Relaxed structures from a DFT study of Si on Pt's site at the coherent twin boundary on (111) in Pt (Fm-3m)

They can include metastable forms and reference structures, such as a clean host or a free molecule. Learned potentials proposed many of the starting structures, and made any amorphous part.

A guest at one site (Pt191Si), relaxed in r2SCAN:
192
Lattice="8.3613 -4.8274 0 0 9.6548 0 0 0 36.4897" pbc="T T T"
Pt 2.787 0.04 0.024
Pt 1.425 2.4 0.028
Pt 4.15 2.4 0.028
Pt 5.573 -3.212 2.24
Pt 1.418 -0.757 2.238
Pt 4.157 -0.757 2.238
Pt 6.967 -0.798 2.24
Pt 0.045 1.616 2.239
Si 2.787 1.612 2.241
Pt 5.53 1.616 2.239
Pt 1.417 3.987 2.239
Pt 4.158 3.987 2.239
Pt 6.969 4.029 2.24
Pt 0.002 6.443 2.24
Pt 2.787 6.442 2.239
Pt 1.426 0.831 4.447
Pt 4.149 0.831 4.447
Pt 2.787 3.19 4.449
Pt 6.99 -3.995 4.503
Pt 5.545 -1.592 4.503
Pt 8.33 -1.584 4.514
Pt 6.946 0.832 4.503
Pt 5.606 3.244 4.514
Pt 1.388 5.61 4.503
Pt 4.187 5.61 4.503
Pt 2.787 8.018 4.512
Pt 0.03 8.063 4.503
Pt 2.787 0.007 6.745
Pt 1.392 2.423 6.746
Pt 4.183 2.423 6.746
Pt 6.96 -2.398 6.782
Pt 0.008 0.013 6.771
Pt 5.566 0.013 6.771
Pt 8.352 0.012 6.782
Pt 6.976 2.429 6.782
Pt 2.787 4.827 6.772
Pt 5.585 4.839 6.782
Pt 1.396 7.239 6.781
Pt 4.179 7.239 6.781
Pt 5.574 -3.209 9.082
Pt 1.39 -0.791 9.072
Pt 4.185 -0.791 9.072
Pt 6.978 -0.801 9.088
Pt 0.003 1.613 9.072
Pt 2.787 1.618 9.052
Pt 5.572 1.613 9.072
Pt 1.4 4.032 9.072
Pt 4.175 4.032 9.072
Pt 6.958 4.026 9.088
Pt 0.001 6.446 9.082
Pt 2.787 6.457 9.088
Pt 4.182 -2.401 11.383
Pt 6.97 -2.407 11.383
Pt 0 0.009 11.381
Pt 2.787 0.012 11.372
Pt 5.575 0.009 11.381
Pt 1.396 2.422 11.372
Pt 4.179 2.422 11.372
Pt 6.966 2.421 11.383
Pt 0.004 4.836 11.383
Pt 2.787 4.838 11.381
Pt 5.571 4.836 11.383
Pt 1.393 7.254 11.383
Pt 1.395 0.815 13.649
Pt 4.18 0.815 13.649
Pt 2.787 3.227 13.649
Pt 6.969 -4.013 13.654
Pt 2.787 -1.599 13.653
Pt 5.574 -1.599 13.654
Pt 6.968 0.814 13.654
Pt 0.001 3.227 13.653
Pt 5.574 3.227 13.653
Pt 1.394 5.641 13.654
Pt 4.181 5.641 13.654
Pt 0.001 8.055 13.654
Pt 5.575 -3.209 15.929
Pt 1.394 -0.795 15.928
Pt 4.181 -0.795 15.928
Pt 6.968 -0.795 15.929
Pt 0.001 1.618 15.928
Pt 2.787 1.618 15.926
Pt 5.574 1.618 15.928
Pt 1.394 4.031 15.928
Pt 4.181 4.031 15.928
Pt 6.968 4.032 15.929
Pt 0 6.446 15.929
Pt 2.787 6.446 15.929
Pt 4.181 -2.405 18.206
Pt 6.968 -2.405 18.206
Pt 0 0.008 18.206
Pt 2.787 0.009 18.205
Pt 5.575 0.008 18.206
Pt 1.394 2.422 18.205
Pt 4.181 2.422 18.205
Pt 6.968 2.422 18.206
Pt 0.001 4.836 18.206
Pt 2.787 4.836 18.206
Pt 5.574 4.836 18.206
Pt 1.394 7.25 18.206
Pt 6.968 -4.015 20.484
Pt 2.787 -1.601 20.484
Pt 5.575 -1.601 20.484
Pt 1.394 0.812 20.484
Pt 4.181 0.812 20.484
Pt 6.968 0.812 20.484
Pt 0.001 3.226 20.484
Pt 2.787 3.226 20.484
Pt 5.574 3.226 20.484
Pt 1.394 5.64 20.484
Pt 4.181 5.64 20.484
Pt 0 8.054 20.484
Pt 5.575 -3.212 22.759
Pt 1.394 -0.797 22.76
Pt 4.181 -0.797 22.76
Pt 6.968 -0.798 22.759
Pt 0.001 1.616 22.76
Pt 2.787 1.616 22.762
Pt 5.574 1.616 22.76
Pt 1.394 4.029 22.76
Pt 4.181 4.029 22.76
Pt 6.968 4.03 22.759
Pt 0 6.443 22.759
Pt 2.787 6.443 22.759
Pt 4.181 -2.408 25.031
Pt 6.968 -2.407 25.031
Pt 0.002 0.007 25.033
Pt 2.787 0.007 25.036
Pt 5.573 0.007 25.033
Pt 1.395 2.419 25.036
Pt 4.18 2.419 25.036
Pt 6.968 2.42 25.031
Pt 0 4.833 25.031
Pt 2.787 4.831 25.033
Pt 5.575 4.833 25.031
Pt 1.394 7.247 25.031
Pt 6.968 -4.018 27.333
Pt 2.787 -1.604 27.334
Pt 5.575 -1.604 27.333
Pt 1.394 0.81 27.342
Pt 4.181 0.81 27.342
Pt 6.968 0.81 27.333
Pt 0 3.223 27.335
Pt 2.787 3.224 27.343
Pt 5.575 3.223 27.335
Pt 1.394 5.637 27.333
Pt 4.181 5.637 27.333
Pt 0 8.05 27.333
Pt 4.182 -2.408 29.635
Pt 6.969 -2.411 29.635
Pt 0.001 0.005 29.639
Pt 2.787 0.006 29.646
Pt 5.574 0.005 29.639
Pt 1.395 2.417 29.646
Pt 4.18 2.417 29.646
Pt 6.967 2.417 29.635
Pt 0.002 4.831 29.635
Pt 2.787 4.831 29.639
Pt 5.573 4.831 29.635
Pt 1.393 7.247 29.635
Pt 5.574 -3.214 31.905
Pt 1.396 -0.797 31.916
Pt 4.179 -0.797 31.916
Pt 6.967 -0.799 31.901
Pt 0.004 1.614 31.917
Pt 2.787 1.614 31.935
Pt 5.571 1.614 31.917
Pt 1.395 4.024 31.917
Pt 4.18 4.024 31.917
Pt 6.97 4.028 31.901
Pt 0.001 6.441 31.905
Pt 2.787 6.439 31.9
Pt 2.787 -1.598 34.189
Pt 5.583 -1.607 34.179
Pt 1.392 0.809 34.215
Pt 4.183 0.809 34.215
Pt 6.976 0.804 34.18
Pt 0.006 3.22 34.19
Pt 2.787 3.224 34.217
Pt 5.569 3.22 34.19
Pt 8.353 3.22 34.179
Pt 1.396 5.645 34.18
Pt 4.179 5.645 34.18
Pt 6.961 5.631 34.18
Pt 4.187 -2.381 36.464
Pt 6.989 -2.428 36.464
Pt 5.605 -0.012 36.453
Pt 6.948 2.4 36.464
Pt 0.028 4.824 36.464
Pt 5.547 4.824 36.464
Pt 8.331 4.815 36.453
Pt 2.787 4.867 36.454
Pt 1.388 7.274 36.464

A guest at one site (Pt191Si), relaxed in r2SCAN:
192
Lattice="8.3613 -4.8274 0 0 9.6548 0 0 0 36.4897" pbc="T T T"
Pt 5.545 -3.201 2.238
Pt 1.364 -0.787 2.175
Pt 4.161 -0.785 2.228
Pt 6.963 -0.833 2.228
Pt 0.001 1.573 2.175
Pt 2.819 1.627 2.238
Pt 5.603 1.618 2.228
Pt 1.401 3.994 2.228
Pt 4.203 4.043 2.228
Pt 7 4.041 2.175
Pt 0.001 6.402 2.238
Pt 2.76 6.445 2.228
Pt 6.968 -4.022 4.474
Pt 2.782 -1.606 4.5
Pt 5.566 -1.606 4.51
Pt 1.396 0.805 4.474
Pt 4.189 0.811 4.51
Pt 6.971 0.795 4.51
Pt 0.001 3.21 4.5
Pt 2.797 3.221 4.51
Pt 5.582 3.222 4.5
Pt 1.393 5.622 4.51
Pt 4.174 5.638 4.51
Pt 0.001 8.044 4.474
Pt 4.183 -2.415 6.785
Pt 6.971 -2.417 6.77
Pt 0.001 0 6.753
Pt 2.785 0 6.77
Pt 5.575 0 6.782
Pt 1.393 2.41 6.77
Pt 4.181 2.413 6.785
Pt 6.971 2.416 6.77
Pt 0.001 4.828 6.785
Pt 2.788 4.827 6.782
Pt 5.579 4.827 6.77
Pt 1.393 7.244 6.77
Pt 5.577 -3.22 9.078
Pt 1.395 -0.805 9.071
Pt 4.183 -0.806 9.082
Pt 6.97 -0.804 9.082
Pt 0.001 1.609 9.071
Pt 2.787 1.608 9.078
Pt 5.574 1.608 9.082
Pt 1.394 4.023 9.082
Pt 4.181 4.021 9.082
Pt 6.969 4.022 9.071
Pt 0.001 6.437 9.078
Pt 2.79 6.436 9.082
Pt 4.182 -2.414 11.384
Pt 6.969 -2.415 11.38
Pt 0.001 0 11.376
Pt 2.787 0 11.38
Pt 5.575 0 11.384
Pt 1.394 2.413 11.38
Pt 4.182 2.414 11.384
Pt 6.97 2.415 11.38
Pt 0.001 4.827 11.384
Pt 2.788 4.827 11.384
Pt 5.577 4.827 11.38
Pt 1.394 7.242 11.38
Pt 6.97 -4.023 13.652
Pt 2.788 -1.609 13.654
Pt 5.576 -1.609 13.655
Pt 1.394 0.805 13.652
Pt 4.181 0.805 13.655
Pt 6.969 0.806 13.655
Pt 0.001 3.218 13.654
Pt 2.788 3.218 13.655
Pt 5.576 3.219 13.654
Pt 1.395 5.633 13.655
Pt 4.182 5.632 13.655
Pt 0.001 8.047 13.652
Pt 5.576 -3.218 15.93
Pt 1.395 -0.804 15.929
Pt 4.182 -0.804 15.93
Pt 6.969 -0.804 15.93
Pt 0.001 1.61 15.929
Pt 2.788 1.61 15.93
Pt 5.576 1.61 15.93
Pt 1.395 4.024 15.93
Pt 4.182 4.024 15.93
Pt 6.969 4.024 15.929
Pt 0.001 6.438 15.93
Pt 2.788 6.437 15.93
Pt 4.182 -2.412 18.207
Pt 6.969 -2.413 18.207
Pt 0.001 0.001 18.207
Pt 2.788 0.001 18.207
Pt 5.575 0.001 18.207
Pt 1.395 2.415 18.207
Pt 4.182 2.415 18.207
Pt 6.969 2.415 18.207
Pt 0.001 4.829 18.207
Pt 2.788 4.829 18.207
Pt 5.576 4.829 18.207
Pt 1.395 7.243 18.207
Pt 6.969 -4.021 20.486
Pt 2.788 -1.607 20.485
Pt 5.576 -1.607 20.485
Pt 1.395 0.806 20.486
Pt 4.182 0.806 20.485
Pt 6.969 0.806 20.485
Pt 0.001 3.22 20.485
Pt 2.788 3.22 20.485
Pt 5.576 3.22 20.485
Pt 1.395 5.634 20.485
Pt 4.182 5.634 20.485
Pt 0.001 8.048 20.486
Pt 5.576 -3.216 22.761
Pt 1.394 -0.802 22.763
Pt 4.181 -0.802 22.76
Pt 6.969 -0.803 22.76
Pt 0.001 1.61 22.763
Pt 2.788 1.611 22.761
Pt 5.576 1.612 22.76
Pt 1.395 4.024 22.76
Pt 4.182 4.025 22.76
Pt 6.97 4.025 22.763
Pt 0.001 6.439 22.761
Pt 2.788 6.439 22.76
Pt 4.182 -2.412 25.031
Pt 6.97 -2.413 25.035
Pt 0.001 0.002 25.039
Pt 2.787 0.002 25.035
Pt 5.575 0.002 25.03
Pt 1.394 2.415 25.035
Pt 4.182 2.416 25.031
Pt 6.969 2.417 25.035
Pt 0.001 4.83 25.031
Pt 2.788 4.83 25.03
Pt 5.577 4.829 25.035
Pt 1.394 7.244 25.035
Pt 6.969 -4.02 27.344
Pt 2.787 -1.606 27.336
Pt 5.574 -1.607 27.333
Pt 1.395 0.807 27.344
Pt 4.183 0.808 27.333
Pt 6.97 0.806 27.333
Pt 0.001 3.219 27.337
Pt 2.79 3.221 27.333
Pt 5.577 3.221 27.336
Pt 1.394 5.633 27.333
Pt 4.181 5.635 27.333
Pt 0.001 8.048 27.343
Pt 4.181 -2.412 29.63
Pt 6.971 -2.415 29.644
Pt 2.785 0.002 29.644
Pt 5.575 0.002 29.633
Pt 1.393 2.412 29.644
Pt 4.183 2.416 29.63
Pt 6.971 2.418 29.644
Pt 0.001 4.828 29.63
Pt 2.788 4.829 29.633
Pt 5.579 4.829 29.644
Pt 1.393 7.246 29.644
Pt 0.001 0.001 29.661
Pt 5.582 -3.221 31.915
Pt 1.396 -0.804 31.94
Pt 4.189 -0.81 31.905
Pt 6.971 -0.794 31.905
Pt 0.001 1.611 31.94
Pt 2.782 1.606 31.915
Pt 5.566 1.607 31.905
Pt 1.393 4.033 31.905
Pt 4.174 4.018 31.905
Pt 6.968 4.023 31.94
Pt 0.001 6.445 31.915
Pt 2.798 6.434 31.905
Pt 7 -4.04 34.24
Pt 2.819 -1.626 34.177
Pt 5.603 -1.617 34.187
Pt 1.364 0.787 34.24
Pt 4.161 0.785 34.187
Pt 6.962 0.834 34.187
Pt 2.761 3.21 34.187
Pt 5.545 3.201 34.177
Pt 0.001 3.254 34.177
Pt 4.203 5.613 34.187
Pt 1.401 5.661 34.187
Pt 0.001 8.081 34.24
Si 0.001 0.006 36.449
Pt 6.992 -2.454 36.452
Pt 4.182 -2.413 36.452
Pt 2.742 0 36.452
Pt 5.576 0 36.452
Pt 1.371 2.373 36.452
Pt 4.182 2.414 36.452
Pt 6.993 2.455 36.452
Pt 0.001 4.828 36.452
Pt 2.788 4.828 36.452
Pt 5.622 4.827 36.452
Pt 1.371 7.282 36.452
